DFT results

BEEF-vdW run on SrRu2SiP (I4mm), (100) surface, 6.2 Å film finished: density of states N(E) averaged over approximately E_F ± 0.2 eV = 0.740 states/eV per atom
r2SCAN+D3(BJ) run on LaTe₂S (Cmcm, orthorhombic), ultrathin sheet, 2 ML finished: density of states N(E) averaged over approximately E_F ± 0.2 eV = 0.160 states/eV per atom
DFT-PBEsol run on HfNbTi3C5 (I4mm), (110) surface, 4.4 Å film finished: density of states N(E) averaged over approximately E_F ± 0.2 eV = 0.255 states/eV per atom
DFT-PBEsol run on Zn₂CuIrBa₄ (P-6m2, hexagonal), (11-20) slab, film 11.1 angstroms in thickness finished: density of states N(E) averaged over approximately E_F ± 0.2 eV = 0.701 states/eV per atom
hybrid DFT (HSE06) run on Nb2In5 (P4/mbm), (100) surface, 5.0 Å film finished: density of states N(E) averaged over approximately E_F ± 0.2 eV = 0.540 states/eV per atom
DFT (r2SCAN) run on Ta2Pd (Fmmm), (010) surface, 12.8 Å film finished: density of states N(E) averaged over approximately E_F ± 0.2 eV = 0.814 states/eV per atom
DFT-PBEsol run on In3AsS2 (Immm), (001) surface, 11.9 Å film finished: density of states N(E) averaged over approximately E_F ± 0.2 eV = 0.342 states/eV per atom
MS0 run on Ti₃Ta₂C₅ (Immm, orthorhombic), (001) slab, film 7.7 angstroms in thickness finished: density of states N(E) averaged over approximately E_F ± 0.2 eV = 0.345 states/eV per atom
optB88-vdW run on Mo₃Ta₄ (R-3m, rhombohedral), (0001) slab, film 19.6 angstroms in thickness finished: density of states N(E) averaged over approximately E_F ± 0.2 eV = 0.757 states/eV per atom
hybrid DFT (HSE06) run on TiZrAs₂ (P-3m1, trigonal), (11-20) slab, film 9.2 angstroms in thickness finished: density of states N(E) averaged over approximately E_F ± 0.2 eV = 0.450 states/eV per atom
vdW-DF-C09 run on PdRh₄Ta₅ (P4/mmm, tetragonal), (101) slab, film 8.4 angstroms in thickness finished: density of states N(E) averaged over approximately E_F ± 0.2 eV = 0.851 states/eV per atom
DFT (LDA) run on IrGe (Pnma, orthorhombic), (100) slab, film 5.6 angstroms in thickness (remark: doubtful) finished: density of states N(E) averaged over approximately E_F ± 0.2 eV = 0.718 states/eV per atom
DFT (r2SCAN) run on SrLaPt2P2 (P-3m1), (11-20) surface, 6.2 Å film finished: density of states N(E) averaged over approximately E_F ± 0.2 eV = 0.783 states/eV per atom
DFT (r2SCAN) run on CoPt2Cu2 (R3m), (11-20) surface, 4.0 Å film finished: density of states N(E) averaged over approximately E_F ± 0.2 eV = 0.591 states/eV per atom, spin polarization near the Fermi level = -44.14 %, maximum site-projected spin moment = 2.176 Bohr magnetons
DFT (r2SCAN) run on WNbB (Cmcm, orthorhombic) finished: density of states N(E) averaged over approximately E_F ± 0.2 eV = 0.303 states/eV per atom
TASK run on Sc₅SbTe₄ (I4/m, tetragonal), (001) slab, film 8.7 angstroms in thickness finished: density of states N(E) averaged over approximately E_F ± 0.2 eV = 0.614 states/eV per atom
r2SCAN+SOC run on AgAu (Pmma, orthorhombic), (110) slab, film 12.2 angstroms in thickness finished: density of states N(E) averaged over approximately E_F ± 0.2 eV = 0.279 states/eV per atom
DFT (r2SCAN) run on Pt₃Ca₄ (R-3m, rhombohedral) finished: density of states N(E) averaged over approximately E_F ± 0.2 eV = 0.338 states/eV per atom
DFT-PBEsol run on Cu₅Ni (P-3m1, trigonal), (10-10) slab, film 4.3 angstroms in thickness finished: density of states N(E) averaged over approximately E_F ± 0.2 eV = 0.593 states/eV per atom, maximum site-projected spin moment = 0.000 Bohr magnetons
DFT-PBEsol run on NbMo (Pm-3m), (110) surface, 9.0 Å film finished: density of states N(E) averaged over approximately E_F ± 0.2 eV = 0.870 states/eV per atom
DFT (LDA) run on WTaS₂Se₂ (Cm, monoclinic), ultrathin sheet, 3 ML finished: density of states N(E) averaged over approximately E_F ± 0.2 eV = 0.504 states/eV per atom
HISS run on InPt₂Gd (P6₃/mmc, hexagonal), (10-10) slab, film 11.8 angstroms in thickness finished: density of states N(E) averaged over approximately E_F ± 0.2 eV = 0.403 states/eV per atom, spin polarization near the Fermi level = 5.22 %, maximum site-projected spin moment = 7.134 Bohr magnetons
DFT-PBEsol run on Ag2Te2Se (C2/m), (100) surface, 3.5 Å film finished: density of states N(E) averaged over approximately E_F ± 0.2 eV = 0.659 states/eV per atom
hybrid DFT (HSE06) run on TaNbNi (Fddd), (010) surface, 4.2 Å film finished: density of states N(E) averaged over approximately E_F ± 0.2 eV = 0.860 states/eV per atom